Calculated properties

* Ca3Ag4Ge4 (Immm, #71): r2SCAN meta-GGA closest Ge–Ge contact distance 2.52 Å, first-neighbor distance r(Ag–Ge) 2.64 Å, first-neighbor distance r(Ca–Ge) 3.12 Å
* SrAu2Ga5 (C2/m, #12): r2SCAN meta-GGA (remark: metallic, and in good metals electrons carry most of the heat) Pugh's ratio B/G 2.50, longitudinal wave velocity 3.51 km s⁻¹, transverse elastic wave velocity vt 1.79 km s⁻¹, mean sound speed 2.01 km s⁻¹, Debye temp. 220 K, amorphous limit of the lattice thermal conductivity 0.53 W m⁻¹ K⁻¹